| crystal | space group | system | functional | result | measured |
|---|---|---|---|---|---|
| Ti4NbN4 | I4/m, tetragonal | - | DFT-r2SCAN | mass per unit volume 5.89 g/cm^3; crystal binding energy relative to isolated atoms 6.63 eV/atom; density of states at the Fermi level 0.433 per eV per atom | - |
| Hf2TiO6 | P2_1/c, monoclinic | - | DFT-r2SCAN | mass per unit volume 8.38 g/cm^3; energy relative to competing phases 18 meV atom⁻¹ | - |
| La3AlTe6 | Cmc2_1, orthorhombic | - | DFT-r2SCAN | mass per unit volume 5.50 g/cm^3; energy relative to competing phases 17 meV atom⁻¹; crystal binding energy relative to isolated atoms 4.44 eV/atom | - |
| ThHfZr4Ge2O16 | P2, monoclinic | - | DFT-r2SCAN | mass per unit volume 7.03 g/cm^3; energy relative to competing phases 29 meV atom⁻¹; crystal binding energy relative to isolated atoms 6.98 eV/atom | - |
| Fe3Pd | Fm-3m | - | DFT-r2SCAN | mass per unit volume 8.82 g/cm^3; energy relative to competing phases 84 meV atom⁻¹; crystal binding energy relative to isolated atoms 4.51 eV/atom; density of states at the Fermi level 0.61 per eV per atom | - |
| ordered Zn6Ga0.5Al1.5Sb4Te5 | P2_1, monoclinic | - | r2SCAN+rVV10 | mass per unit volume 5.42 g/cm^3; energy relative to competing phases 14 meV atom⁻¹; crystal binding energy relative to isolated atoms 2.77 eV/atom | - |
| Ra7BaPd2Te2 | P3m1, trigonal | NM calculation | r2SCAN+rVV10 | mass per unit volume 5.78 g/cm^3; crystal binding energy relative to isolated atoms 3.13 eV/atom; density of states at the Fermi level 0.459 per eV per atom | - |
| AlTa2O6 | P4_2/mnm, tetragonal | - | DFT-r2SCAN | mass per unit volume 8.37 g/cm^3; energy relative to competing phases 33 meV atom⁻¹; crystal binding energy relative to isolated atoms 7.10 eV/atom | - |
| stannite Cu2ZnGeS4 | I-42m | - | DFT-r2SCAN | mass per unit volume 4.41 g/cm^3; energy relative to competing phases -1 meV atom⁻¹; crystal binding energy relative to isolated atoms 3.68 eV/atom | density = 4.354 g/cm³ (stannite, 300 K, X-ray) |
| Sr2Ir | Fm-3m, cubic | - | DFT-r2SCAN | mass per unit volume 6.51 g/cm^3; energy relative to competing phases 156 meV atom⁻¹; crystal binding energy relative to isolated atoms 3.68 eV/atom; density of states at the Fermi level 1.02 per eV per atom | - |
| Li2MgTiO4 | Pmn2_1, orthorhombic | - | DFT-r2SCAN | mass per unit volume 2.82 g/cm^3; energy relative to competing phases 49 meV atom⁻¹; crystal binding energy relative to isolated atoms 5.46 eV/atom | - |
| murdochite (PbCu6O8) | - | - | r2SCAN+U | mass per unit volume 5.99 g/cm^3 | density = 6.1 g/cm³ (murdochite, calculated from unit cell, X-ray) |
| MnV5Cl12 | P-3m1 | - | r2SCAN+U+rVV10 | mass per unit volume 3.10 g/cm^3; energy relative to competing phases 1 meV atom⁻¹ | - |
| LiCu2ZnTe4 | I-42m, tetragonal | - | r2SCAN+rVV10 | mass per unit volume 5.59 g/cm^3; energy relative to competing phases 146 meV atom⁻¹; crystal binding energy relative to isolated atoms 2.94 eV/atom; density of states at the Fermi level 0.78 per eV per atom | - |
| Be4ZnSiC4 | P-4m2 | - | DFT-r2SCAN | mass per unit volume 3.37 g/cm^3; energy relative to competing phases 462 meV atom⁻¹; crystal binding energy relative to isolated atoms 4.94 eV/atom; density of states at the Fermi level 0.36 per eV per atom | - |
| Ag2Ti2O2(AsO4)(PO4) | Pna2_1, orthorhombic | - | r2SCAN+rVV10 | mass per unit volume 4.56 g/cm^3; energy relative to competing phases 16 meV atom⁻¹; crystal binding energy relative to isolated atoms 5.36 eV/atom | - |
| Ba3InN3 | P6_3/m, hexagonal | - | DFT-r2SCAN | mass per unit volume 5.59 g/cm^3; energy relative to competing phases 149 meV atom⁻¹; crystal binding energy relative to isolated atoms 3.77 eV/atom | - |
| Nd7Ru8O24 | Pm | - | DFT-r2SCAN | mass per unit volume 7.60 g/cm^3; energy relative to competing phases 61 meV atom⁻¹; density of states at the Fermi level 0.28 per eV per atom | - |
| TbRe2 | P63/mmc | - | DFT-r2SCAN | mass per unit volume 15.81 g/cm^3; energy relative to competing phases -175 meV atom⁻¹; density of states at the Fermi level 0.73 per eV per atom | - |
| LuBiSe2 | R-3m, rhombohedral | - | r2SCAN+rVV10 | mass per unit volume 7.69 g/cm^3; energy relative to competing phases 138 meV atom⁻¹; crystal binding energy relative to isolated atoms 4.40 eV/atom; density of states at the Fermi level 0.16 per eV per atom | - |
| Mg2CoH6 | P6_3mc, hexagonal | - | DFT-r2SCAN | mass per unit volume 2.86 g/cm^3; energy relative to competing phases 69 meV atom⁻¹; crystal binding energy relative to isolated atoms 2.66 eV/atom; density of states at the Fermi level 0.17 per eV per atom | - |
| Be9Sn4Te13 | P3m1, trigonal | - | r2SCAN+rVV10 | mass per unit volume 5.49 g/cm^3; crystal binding energy relative to isolated atoms 3.46 eV/atom; density of states at the Fermi level 0.052 per eV per atom | - |
| Sc2TaCo3 | Cmmm, orthorhombic | - | DFT-r2SCAN | mass per unit volume 8.18 g/cm^3; energy relative to competing phases -10 meV atom⁻¹; crystal binding energy relative to isolated atoms 5.33 eV/atom; density of states at the Fermi level 0.33 per eV per atom | - |
| B2 ScIr | - | - | DFT-PBEsol | mass per unit volume 12.14 g/cm^3; energy relative to competing phases -113 meV atom⁻¹; density of states at the Fermi level 0.22 per eV per atom | - |